A Ga atom (bonded to 4 O; 2.46 Å from the defect) at interstitial H (charge +1; as a hydroxyl; nearest metals Zn at 2.3 Å, Ga at 2.5 Å, Zn at 2.6 Å, Ga at 2.7 Å and Zn at 3.4 Å) in amorphous InGaZnO4 was studied in LAK on r2SCAN geometries (remark: such values missed their lab check; a learned potential made the glass), where its C_Q(⁷¹Ga) equals 11.6 MHz.